Formula; Symmetry; System; Functional; Mean density of states in a window of roughly ±0.2 eV centred on E_F [states/eV per atom]
(110)-oriented rutile ruthenia surface; -; 6.3 Å thin film; PBEsol; 0.770
(100)-oriented tetragonal YRh₃P surface; I4mm; 5.9 Å thin film; SG4; 0.666